At the ωB97M-V//ωB97X-D3(BJ) level, gaseous InMe2(OAc) (name: (acetato)dimethylindium) shows an In 5p contribution to the orbital occupied by the extra electron in the rearranged anion of 42 %, an In 5s contribution to the orbital occupied by the extra electron in the rearranged anion of 25 %, a C 2p contribution to the orbital occupied by the extra electron in the rearranged anion of 14 %, a H 1s contribution to the orbital occupied by the extra electron in the rearranged anion of 4 %, a portion of the attached electron's MO in the rearranged anion not spanned by the occupied free-atom shells of 8 % and a ⟨r²⟩^(1/2) of the extra electron's orbital in the rearranged anion of 2.2 Å. At the ωB97M-V//ωB97X-D3(BJ) level, gaseous InMe2(Me-amd) (name: (N,N'-dimethylacetamidinato)dimethylindium) (remark: the ion is at best metastable) shows an In 5p contribution to the orbital occupied by the extra electron in the rearranged anion of 49 %, an In 5s contribution to the orbital occupied by the extra electron in the rearranged anion of 22 %, a C 2p contribution to the orbital occupied by the extra electron in the rearranged anion of 11 %, a H 1s contribution to the orbital occupied by the extra electron in the rearranged anion of 5 %, a portion of the attached electron's MO in the rearranged anion not spanned by the occupied free-atom shells of 7 % and a ⟨r²⟩^(1/2) of the extra electron's orbital in the rearranged anion of 2.2 Å.